Calculated properties

According to RPBE//rev-vdW-DF2, cyclo[CH$_2$CH$_2$CH$_2$CH$_2$CH$_2$]* → cyclo[CH$_2$CH$_2$CH$_2$CH$_2$CH]* + H* on Mo(321) (remark: not checked against measurements) has a reaction energy (each species adsorbed separately) of -0.86 eV.
At the rev-vdW-DF2 level, c-[CCH(O)CHCHCH]* + O* → c-[CCCH(O)CHCH]* + OH* on Ru(10-15) (remark: not checked against measurements) shows a reaction energy (each species adsorbed separately) of 0.25 eV.